{"compound": "amorphous-phase LaAlO3", "system": "reaction La-O + NH3 → La-NH2 + H-O of one molecule with one La-O bond, at the bond with the lowest TS energy found", "method": "PBE0-D3(BJ) on r²SCAN+rVV10 geometries", "remark": "barely checked against measurements; a learned potential made the glass; probably about 0.2 eV too low, to judge by coupled cluster on molecules; the search is unsure in glasses with a metal; the attacked bond doesn't fully break", "ΔE‡ relative to the molecule's lowest minimum beside the bond [eV]": 0.45}
{"compound": "aqueous In-N bond-breaking reaction between HF and the [In(OH)3-NH2]⁻ cluster model of InN in caustic solution", "system": "3 extra explicit H2O, [etchant] = 1 M, incoming ligand coordinates to the metal first", "method": "LC-ωPBE-D3(BJ)/SMD//B3LYP-D4", "remark": "this method missed its lab check; the metal has fewer neighbors than in many solids, so may react far more easily than its film; the metal may hold too few waters; ωB97M-V's barriers on metals are below measured ones", "ΔG‡ at 25 °C (maximum rise in G from the reactants or any prior minimum) [kJ mol⁻¹]": 39.8, "log₁₀(k_TST/s⁻¹) per bond (25 °C, [etchant] = 1 M)": 5.8}
{"compound": "cubic BAs", "space_group": "F-43m", "system": "interstitial Fe, neutral, 2 unpaired electrons, 1e20 defects/cm³, 300 K, relaxation-time approximation", "method": "r²SCAN + T-matrix and Boltzmann transport", "remark": "this method missed its lab check; leaves out scattering by the defect's spin or reorientation", "phonon frequency at 50% cumulative lattice thermal conductivity [THz]": 2.5, "phonon mean-free-path threshold below which 50% of heat conduction occurs [nm]": 510}
{"compound": "monoclinic HfO2", "space_group": "P21/c", "system": "F on O's site next to Ti on Hf's site, in its lowest form at each charge", "method": "hybrid DFT (HSE06)", "remark": "not checked against measurements", "acceptor level (0/-1) above E_v [eV]": 4.92, "shift per unit pressure of the (0/-1) defect level measured from the valence band edge, E_T − E_V [meV/GPa]": 29, "pressure coefficient of the (0/-1) transition level relative to the conduction band, as depth below the CBM [meV/GPa]": -28}
{"compound": "the gas-phase dissociation Mo(MeCp)(NO)⁺ → Mo(MeCp) + NO⁺", "method": "ωB97M-V//ωB97X-D3(BJ)", "remark": "not checked against measurements; spin-contaminated", "E_diss at 0 K [eV]": 6.31}
{"compound": "the MnP-type NiSi(010) / 12.3 N atoms per nm² / MnP-type NiSi(010) junction", "system": "listed from the bottom up, close-packed rows parallel", "method": "DFT (r2SCAN)", "remark": "an idealized interface; a lower structure may exist", "average Bader charge per N atom in the interlayer [e]": -2.26, "minimum N-Si internuclear distance [Å]": 1.71, "minimum N-Ni internuclear distance [Å]": 2.06}
{"compound": "amorphous SiO2 surface with Si-CH3 species at an areal density of 4.1 nm⁻²", "system": "O atom (bonded to C and Hf, and to Si of the surface) of intact adsorbed Hf(OMe)4, at a coverage of 0.69/nm²", "method": "HSE06 ΔSCF on r²SCAN+rVV10 geometries", "remark": "not checked against measurements; one small patch, and a learned potential made the glass", "binding-energy shift ΔE_b of the O 1s photoemission peak, with O attached to C and Hf in gaseous hafnium(IV) methoxide as the reference [eV]": 0.93}
{"compound": "amorphous Sn-Zn oxide (Sn:Zn = 1:1)", "method": "DD-PBE0", "remark": "a learned potential made the glass; not checked against measurements", "high-frequency relative permittivity (ε_∞)": 3.80}
{"compound": "clean (111) surface of platinum", "system": "one impact of a neutral 6.8 eV Xe atom, polar angle of incidence 45°, impact parameters of 1.59 Å and 1.69 Å with respect to two first-layer Pt atoms, surface temperature 0 K, depth counted downward from the top host atom", "method": "r²SCAN molecular dynamics", "remark": "one trajectory, not a mean", "nearest-neighbor distance d_NN of the projectile at 1.3 fs [Å]": 4.44, "nearest-neighbor distance d_NN of the projectile at 24 fs [Å]": 3.89, "nearest-neighbor distance d_NN of the projectile at 44.4 fs [Å]": 3.45, "nearest-neighbor distance d_NN of the projectile at 64.9 fs [Å]": 3.09, "nearest-neighbor distance d_NN of the projectile at 85.8 fs [Å]": 2.65, "nearest-neighbor distance d_NN of the projectile at 108.6 fs [Å]": 2.27}
{"compound": "bare Ru(0001)", "system": "reaction [C2H2N3]H* + HfCl4 → [C2H2N3]HfCl3* + HCl at a full inhibitor layer of 1,2,4-triazole (bound by triazole → C2H3N3*; 3.8 per nm²), 1.57 nm² cell", "method": "rev-vdW-DF2//r²SCAN+rVV10", "remark": "not checked against measurements; from a constrained structure, not a true saddle; the true top may be higher", "ΔE_TS (vs. separated reactants) [eV]": -0.57, "ΔE‡ (from the adsorbed state) [eV]": 1.59}
{"compound": "gas-phase reaction Pd(allyl)(hfac) → Pd(hfac) + allyl", "system": "hfac: hexafluoroacetylacetonato", "method": "a collision-limit estimate on ωB97M-V//PBE0-D3(BJ)", "remark": "not checked against measurements; unsure, as CCSD(T) disagrees", "log10 of the upper limit to the high-pressure-limit rate constant (s⁻¹) at 200 °C": -10.4, "log10 of the upper limit to the high-pressure-limit rate constant (s⁻¹) at 300 °C": -5.1, "log10 of the upper limit to the high-pressure-limit rate constant (s⁻¹) at 400 °C": -1.3}
{"compound": "otherwise clean Si(001)-(2×1) surface", "system": "reaction H* + Cl* → HCl(g) (recombinative desorption) at the two atoms of one dimer (Si-H and Ge-Cl), 2.36 nm² supercell", "method": "RPBE//r²SCAN+rVV10", "remark": "r2SCAN+rVV10 missed its lab check on barriers; no saddle was found", "activation energy [eV]": 1.68}
{"compound": "fluorinated α-Al2O3(0001) with 15.3 F/nm²", "system": "reaction Al* + F* + Hdmae(g) → Al(dmae)* + HF(g) (dmae = 2-dimethylaminoethoxide) at a top Al atom (originally bonded to 3 O and 3 F), 1.37 nm² supercell", "method": "r²SCAN+rVV10", "remark": "not checked against measurements", "reaction energy of the ligand's uptake [eV]": 0.09}
{"compound": "CH3NC(CH3)NCH2* + O* → CH3NC(CH3)NCH* + OH* on Rh(111)", "method": "RPBE//rev-vdW-DF2", "remark": "not checked against measurements", "reaction energy at infinite separation of the adsorbed species [eV]": 0.33}
{"compound": "amorphous GaZnO_x (Ga/Zn = 1/1)", "system": "Ga atom (bonded to 4 O; 3.01 Å from the defect) at an O vacancy holding two H (charge 0; as two H on metals; the missing O was bonded to 2 Ga and 1 Zn; nearest metals Ga at 1.8 Å, Zn at 1.9 Å, Ga at 2.2 Å, Zn at 3.2 Å and Ga at 3.2 Å)", "method": "DFT (r2SCAN)", "remark": "such values missed their lab check; a learned potential made the glass", "⁷¹Ga quadrupolar coupling constant C_Q [MHz]": 15.0, "EFG asymmetry parameter η": 0.88}
{"compound": "amorphous In-Ga-Zn-O (In:Ga:Zn = 4:2:3)", "system": "O atom (bonded to 3 In at 2.09 to 2.15 Å) (the higher in coupling of 2 such), pristine, quenched model 3", "method": "DFT (r2SCAN)", "remark": "such values missed their lab check; a learned potential made the glass", "¹⁷O quadrupole coupling C_Q (eQV_zz/h) [MHz]": 5.49, "EFG asymmetry parameter η": 0.23}
{"compound": "gaseous RuMeF", "system": "name: fluoro(methyl)ruthenium", "method": "CCSD(T)//ωB97X-D3(BJ)", "remark": "not checked against measurements; spin-contaminated", "ionization energy without geometry relaxation [eV]": 9.48}
{"compound": "NH2/NH-terminated β-Si3N4(0001) with 6.0 NH2 nm⁻² and 6.0 NH nm⁻²", "system": "surface N atom (bonded to 3 H and Si; donating an H bond to N, donating an H bond to O; level with the adsorbate-free surface's top heavy atom) beside reacted hexafluoroacetylacetone (enol) (split into C5HF6O2 (with no bond to the surface) and H (on N)), at a coverage of 0.67/nm²", "method": "r²SCAN on r²SCAN+rVV10 geometries", "remark": "other products may be lower", "atoms-in-molecules (AIM) charge on N in the ground state [e]": -1.55, "Q_Bader of N (final state, incl. core-hole charge) [e]": -1.45}
{"compound": "RuAl", "space_group": "Pm-3m", "system": "isolated [110] nanowire with a diameter of 1.52 nm, made, 58-atom Al29Ru29 repeat unit, axial transport at 300 K", "method": "RPBE on rescaled r²SCAN geometries", "remark": "not checked against measurements; functionals differ widely on its moments; the k-mesh may miscount a channel", "Sharvin conductance [G₀]": 11.9, "area-normalized ballistic conductance [×10¹⁵ S/m²]": 0.492, "ballistic conductance per area normalized to the bulk value": 0.371, "conductivity relative to bulk at the same constant relaxation time": 0.160, "G↑/(G↑ + G↓) in the ballistic limit (↑ = majority spin) [%]": 49}
{"compound": "elementary step CH3CH2CH3* → CH3CHCH3* + H* on the Al-terminated (110) surface of γ-TiAl", "method": "RPBE//rev-vdW-DF2", "energy of the activated complex relative to the reactant in the gas phase [eV]": 1.95}
{"compound": "Rh interstitial in a-HfO2", "system": "charge state +1, averaged over cells", "method": "PBEsol on r²SCAN geometries", "remark": "not checked against measurements; a learned potential made the glass; an electronic state is unsure; a lower path may be missing", "activation barrier for moving 10 Å from the ground-state site [eV]": 3.15}
{"compound": "CuAu-I Ga0.5Al0.5As", "system": "rhodium replacing gallium (Rh_Ga), alloy with ordered site occupancies", "method": "DD-RSH-CAM", "remark": "a charge may not be stable", "most positive stable charge [e]": 2, "lowest charge state that is stable [e]": -2}
{"compound": "AlN (wurtzite), Mg content 25% and Ti content 25% of cation sites", "system": "single-domain, fully relaxed Al24Mg12Ti12N48 supercell, one special quasi-random structure", "method": "r²SCAN+rVV10", "clamped-ion piezoelectric constant e33 [C/m²]": -0.60, "e33 (internal-strain contribution) [C/m²]": 2.69, "clamped-ion elastic stiffness constant c33 [GPa]": 365}
{"compound": "O vacancy–NH complex near the amorphous SiO2/amorphous InGaZnO4 interface (model 2)", "system": "0.4 Å into the a-SiO2 from interface 1", "method": "HISS", "remark": "one site in one model; shallow levels aren't counted", "stable defect charge from VBM to CBM of amorphous InGaZnO4 [e]": 0.00}